Crystal & Symmetry & System & Functional & Result & measured \\
\hline
rhombohedral HfSiC$_{2}$ & R3m & (0001) in-plane biaxial strain of +1.2% & DFT (PBEsol) & lowest optical-branch frequency at the BZ center (negative for an imaginary mode) 130.9 cm⁻¹ & - \\
double perovskite barium magnesium tungstate & Fm-3m & - & TPSS & calculated VBM–CBM gap 2.86 eV & - \\
tetragonal Ga$_{2}$AlSbAs$_{2}$ & I-4m2 & - & PET-OMat-S (machine-learned potential) & enthalpy of formation -0.29 eV atom⁻¹ & - \\
B2 lithium iodide & - & - & DFT (PBEsol) & enthalpy of formation -1.12 eV atom⁻¹ & LiI (cubic, Fm-3m): formation enthalpy -271 kJ/mol \\